Ca2Al2O5 (dicalcium aluminate) [Ima2], Li_Ca defect by DD-RSH-CAM (remark: further charges may be stable) => photoluminescence linewidth at room temperature for recombination of a conduction-band electron with the defect in charge state 0 0.84 eV
CsErZnSe3 [Cmcm], Zn on Er's site by r2SCAN+rVV10 with HSE06 band edges => photoluminescence linewidth at room temperature for recombination of a conduction-band electron with the defect in charge state 0 0.47 eV
BaSr2AlO4F [I4/mcm], Ni_Al defect by r2SCAN with HSE06 band edges => photoluminescence linewidth at room temperature for recombination of a conduction-band electron with the defect in charge state 0 0.68 eV
monoclinic indium tantalate, Cr_Ta defect by r2SCAN with HSE06 band edges (remark: further charges may be stable) => photoluminescence linewidth at room temperature for recombination of a conduction-band electron with the defect in charge state 0 0.64 eV
Ta3N5 (tantalum(V) nitride) [Cmcm], Mo_Ta defect, 8f site, fractional coordinates 0, 0.13, 0.56 by r2SCAN with HSE06 band edges => PL band width W(300 K) for hole capture by the 0 state 0.46 eV
trirutile-type lithium hexafluorogermanate, Ga_Ge defect by r2SCAN with HSE06 band edges (remark: further charges may be stable) => photoluminescence linewidth at room temperature for recombination of a conduction-band electron with the defect in charge state 0 0.89 eV
Sr5V3O12F [P63/m], O on F's site by r2SCAN with HSE06 band edges (remark: further charges may be stable) => photoluminescence linewidth at room temperature for recombination of a conduction-band electron with the defect in charge state 0 0.65 eV
2H-WS2 [P63/mmc], S vacancy by r2SCAN+rVV10 with HSE06 band edges => PL band width W(300 K) for hole capture by the -1 state 0.17 eV
CdZnGe2P4 [I-4], O on P's site by r2SCAN with HSE06 band edges => PL band width W(300 K) for hole capture by the -1 state 0.29 eV
NaPrO2 [I41/amd], V_O defect by r2SCAN with HSE06 band edges (remark: further charges may be stable) => photoluminescence linewidth at room temperature for recombination of a conduction-band electron with the defect in charge state +2 0.55 eV
Ba3Bi2(PO4)4 [C2/c], Ba_Bi defect by r2SCAN with HSE06 band edges (remark: further charges may be stable) => photoluminescence linewidth at room temperature for recombination of a conduction-band electron with the defect in charge state 0 0.78 eV
Li2CaGeO4 (lithium calcium germanate) [I-42m], F_O defect by r2SCAN with HSE06 band edges => PL band width W(300 K) for hole capture by the -1 state 0.76 eV
scheelite-type zirconium germanate, Sb_Ge defect by r2SCAN with HSE06 band edges (remark: further charges may be stable) => PL band width W(300 K) for hole capture by the -1 state 0.70 eV
SrLaGaO4 [I4mm], La vacancy by r2SCAN with HSE06 band edges => photoluminescence linewidth at room temperature for recombination of a conduction-band electron with the defect in charge state -2 0.65 eV
ScWN3 [P21/m], C on N's site, site 2e at 0.63 0.25 0.11 by r2SCAN with HSE06 band edges (remark: further charges may be stable) => photoluminescence linewidth at room temperature for recombination of a conduction-band electron with the defect in charge state 0 0.40 eV
tetragonal strontium magnesium molybdate, Nb_Mo defect by r2SCAN with HSE06 band edges => photoluminescence linewidth at room temperature for recombination of a conduction-band electron with the defect in charge state 0 0.63 eV